compound, symmetry, system, method, result
ZrSnPt2Se8 (zirconium tin platinum selenide), "P1, #1", (001)-plane biaxial strain: -2%, r²SCAN+rVV10, first-shell Zr bond distance (max.) 2.818 Å; lattice strain Δd/d0 of the (001) planes 1.000 %
Zr-Nb-Cu-Sn compound ZrNbCu2Sn4, "Cm, #8", pressure: 4 GPa, r2SCAN, first-shell Zr bond distance (max.) 3.142 Å; ΔV/V0 -3.322 %
ZrTi3B2, P-1, -0.75% biaxial strain in the (100) plane, r2SCAN, first-shell Zr bond distance (max.) 2.526 Å; lattice strain Δd/d0 of the (100) planes 0.329 %
Zr-Fe-Cd compound Zr6FeCd5, "Immm, #71", pressure: 6 GPa, r2SCAN, first-shell Zr bond distance (max.) 3.207 Å; ΔV/V0 -5.038 %
Zr3Ti2Si3 (zirconium titanium silicide), "Cmcm, #63", -, r2SCAN, first-shell Zr bond distance (max.) 3.076 Å
HfZrTiSe6 (hafnium zirconium titanium selenide), "Cm, #8", uniaxial strain ε = +2% along [100], HSE06+D3, first-shell Zr bond distance (max.) 2.713 Å; mean strain normal to the load axis -0.335 %
lead zirconate titanate 50/50, "Pmm2, #25", -, PBEsol, first-shell Zr bond distance (max.) 2.295 Å
Hf2ZrTiN4 (hafnium zirconium titanium nitride), "C2/m, #12", uniaxial strain ε = -1% along [100], r2SCAN, first-shell Zr bond distance (max.) 2.270 Å; mean strain normal to the load axis 0.276 %